First-principles data

Formula & Symmetry & System & Theory & Remark & Result \\
\hline
RhPt & R-3m & (11-20) surface, 6.8 Å film & PBEsol & - & density of states within about 0.2 eV of the Fermi energy 1.877 states/eV per atom \\
hexagonal ordered W$_{0.5}$Mo$_{0.5}$S$_{2}$ & #187 & - & PBE+D3(BJ) & - & elastic stiffness coefficient c$_{44}$ 21.45 GPa; polycrystalline Poisson's ratio ν (Hill average) 0.203 \\
BiSb$_{3}$Se$_{6}$ & - & tin substituting for antimony (Sn$_{\mathrm{Sb}}$) (site 1 of 3) in a sheet, 1 in 6 & LDA & doubtful: it includes the strain energy of another functional's geometry & substitution energy -0.09 eV \\
tetragonal WMoBa$_{2}$O$_{8}$ & #82 & - & SCAN & - & ΔH$_{f}$ -2.85 eV atom⁻¹ \\